{"compound": "Si(100)-(2×1), with one OH and one H on each dimer, and every OH on the same side of the row", "system": "reaction O-H* + Ru(tmm)(CO)3 → O-Ru(CO)3(tmm·H)* (Ru(tmm)(CO)3 = tricarbonyl(trimethylenemethane)ruthenium), 1.18 nm² cell", "method": "r2SCAN+rVV10", "remark": "this method missed its lab check on barriers", "activation barrier relative to the adsorbed state [eV]": 1.03, "TS energy relative to separated reactants [eV]": 0.46}
{"compound": "pristine W(110)", "system": "reaction C2H5S* → C2H5* + S* at a full inhibitor layer of diethyl disulfide (bound by Et2S2 → 2 C2H5S*; 2.7 per nm²), 1.48 nm² periodic slab model", "method": "rev-vdW-DF2//r2SCAN+rVV10", "remark": "r2SCAN+rVV10 missed its lab check on layers' densities and losses", "reaction barrier [eV]": 0.26}
{"compound": "bare TiN(100)", "system": "reaction [C5H4N]* + Mo(cht)(CO)3 → [C5H4N]Mo(cht)(CO)2* + CO (Mo(cht)(CO)3 = tricarbonyl(cycloheptatriene)molybdenum) at a full inhibitor layer of pyridine (bound by pyridine → C5H4N* + ½ H2; 4.5 per nm²), 1.78 nm² cell", "method": "r2SCAN+rVV10", "remark": "not checked against measurements; from a constrained structure, not a true saddle; its electronic state is in doubt", "activation barrier relative to the adsorbed state [eV]": 5.66}
{"compound": "pristine Ru(0001)", "system": "reaction C2H5S* + H2O → C2H6S + OH* at a full inhibitor layer of diethyl sulfide (bound by Et2S → C2H5S* + C2H5*; 2.5 per nm²), 1.57 nm² periodic slab model", "method": "r2SCAN+rVV10", "remark": "this method missed its lab check on layers' densities and losses; the reference surface relaxed to a lower form", "activation barrier relative to the adsorbed state [eV]": 1.20, "TS energy relative to separated reactants [eV]": 0.66, "reaction energy from the separated reactants to the adsorbed products [eV]": 0.57, "energy of the separated products relative to the separated reactants [eV]": 1.91, "gaseous product desorption energy [eV]": 1.35}
{"compound": "a-Si3N4 with 4.3 F/nm² and 4.3 NH/nm²", "system": "reaction Hf(MeCp)2Me(OMe) → Hf(MeCp)2(OMe)* + Me* (opening one of the surface's Si-N bonds; Hf(MeCp)2Me(OMe) = methoxo(methyl)bis(methylcyclopentadienyl)hafnium), 1.16 nm² periodic slab model", "method": "optB88-vdW//r2SCAN+rVV10", "remark": "r2SCAN+rVV10 missed its lab check on barriers; its edge-sharing tetrahedra may be unusually reactive; one patch of a glass that a learned potential made; the saddle may be that of another motion; the slab has a lower form", "activation barrier relative to the adsorbed state [eV]": 1.22, "TS energy relative to separated reactants [eV]": 0.01}
{"compound": "(101) surface of α-cristobalite SiO2 with an areal chlorine density of 4.9 nm⁻²", "system": "reaction Cl* + HfCp(NMe2)3 → NMe2* + Hf(C5H5)Cl(NMe2)2 (HfCp(NMe2)3 = (cyclopentadienyl)tris(dimethylamido)hafnium), 1.63 nm² periodic slab model", "method": "ωB97M-V//r2SCAN+rVV10", "remark": "r2SCAN+rVV10 missed its lab check on barriers; a lower path may exist", "activation barrier relative to the adsorbed state [eV]": 0.81, "TS energy relative to separated reactants [eV]": 0.08}
{"compound": "hydroxylated m-HfO2(-111) (2.3 terminal OH/nm², 2.3 bridging OH/nm²)", "system": "reaction C4H9S* + H* → BuSH at a full inhibitor layer of butanethiol (bound by BuSH + OH* → C4H9S* + H2O; 3.8 per nm²), 1.31 nm² periodic slab model", "method": "optB88-vdW//r2SCAN+rVV10", "remark": "r2SCAN+rVV10 missed its lab check on layers' densities and losses; the saddle may be that of another motion", "reaction barrier [eV]": 0.75}